First-principles data

Q: What does r²SCAN+D3(BJ) give for a two-dimensional crystal of ordered HfS₁.₂₅Se₀.₇₅ (Cm) (1-layer)?
A: The cleaving energy is 0.3 J m-2.

Task: estimate the PBE+D3(BJ) result for a two-dimensional crystal of 1T-TaS₂ (1-layer).
Answer: cleaving energy 0.6 J m-2